First-principles data

Calculations on Ta₄AlC₃ MAX phase with r2SCAN yield an a-axis lattice constant of 3.124 Å and a c-axis lattice parameter of 24.19 Å. Experiment gives it a = 3.09, c = 23.7 Å (β).
With r2SCAN, we obtain for a S-for-Se substitution (S_Se) in cubic Au₃VSe₄ [P-43m] (substituted fraction x = 1/16) an a-axis lattice constant of 6.000 Å, an average nearest-neighbor distance at the 4-coordinate dopant site of 2.394 Å and a volume change per atom of -0.626 %.
Calculations on GaBPAs [R3m] (under -1.2% of biaxial strain in the (0001) plane (on the ordered crystal's own axes)) with PBEsol yield an a-axis lattice constant of 3.560 Å and a c-axis lattice parameter of 17.98 Å.
Calculations on triclinic SrMoN₃ [P1] with HSE06 yield an a-axis lattice constant of 3.653 Å, a lattice parameter b of 6.311 Å and a c-axis lattice parameter of 6.611 Å.
With r2SCAN, we obtain for a Sn-for-Ru substitution (SnRu) in FeSi-type RuGe (substituted fraction x = 1/16) an a-axis lattice constant of 4.890 Å, an average nearest-neighbor distance at the 13-coordinate dopant site of 2.855 Å and a volume change per atom of 2.235 %.
With r2SCAN, we obtain for chalcopyrite AgInS₂ [I-42d] an a-axis lattice constant of 5.897 Å and a c-axis lattice parameter of 11.33 Å. In the lab, AgInS2 (I-42d) shows a = 5.828, c = 11.19 Å (chalcopyrite, 298 K, low-temperature form).
With r2SCAN, we obtain for a Cl-for-C substitution (ClC) in hexagonal Mo₄InGeC₂ [P-6m2] (substituted fraction x = 1/8) an a-axis lattice constant of 3.179 Å, a c-axis lattice parameter of 13.23 Å, an average nearest-neighbor distance at the 6-coordinate dopant site of 2.559 Å and a volume change per atom of 3.655 %.
With r2SCAN, we obtain for a La-for-Sr substitution (LaSr) in trigonal Na₂SrO₂ [P-3m1] (substituted fraction x = 1/6) an a-axis lattice constant of 3.770 Å, a c-axis lattice parameter of 6.282 Å and an average nearest-neighbor distance at the 6-coordinate dopant site of 2.499 Å.
With PBEsol, we obtain for monoclinic MgHg₂SSe₂ [Cm] an a-axis lattice constant of 7.334 Å, a lattice parameter b of 4.247 Å, a c-axis lattice parameter of 10.32 Å, a density ρ of 6.358 g/cc, a mean distance to the closest neighbouring atom of 2.574 Å and an average distance d_avg from Se to the 4 nearest atoms of 2.630 Å.
Calculations on 4H-SnS₂ with rVV10 yield an a-axis lattice constant of 3.740 Å and a c-axis lattice parameter of 11.73 Å. Experiment gives it a = 3.65, c = 11.8 Å (berndtite-4H).
With r2SCAN, we obtain for a Se-for-As substitution (SeAs) (site 7 of 8) in trigonal ordered Ga₀.₈₇₅Al₀.₁₂₅As [P3m1] (Se doping level: 4.17%) an a-axis lattice constant of 4.015 Å, a c-axis lattice parameter of 26.30 Å, an average nearest-neighbor distance at the 4-coordinate dopant site of 2.562 Å and a volume change per atom of 0.779 %.
Calculations on monoclinic Cd₂ZnSSe₂ [Pm] with r2SCAN yield an a-axis lattice constant of 7.221 Å, a lattice parameter b of 4.128 Å and a c-axis lattice parameter of 10.22 Å.